Q: What does DFT-PBEsol give for CuMnO2 (space group P-1, #2) (under uniaxial strain of -1% in the [100] direction)?
A: The net moment is 0.0 μB per atom.

Task: estimate the DFT-PBEsol result for Fe3Mn3Pt2Ni2 (space group Pm, #6).
Answer: net moment 1.6 μB per atom